Σ39 (111) twist grain boundary in fcc Cu by r²SCAN => shortest Cu-Cu distance 2.34 Å